Calculated properties

According to optB86b-vdW, a parallel InSe bilayer at 50% of the interlayer displacement from AbbA BccB to AbbA CaaC stacking (under a vertical pressure of 1 GPa, sites lettered from the bottom, anions in capitals) (remark: not checked against measurements; sensitive to the choice of valence shells) has an energy (enthalpy) relative to AbbA BccB stacking of 32.01 meV per unit cell and a vdW gap d_vdW (atomic plane to atomic plane) of 2.974 Å.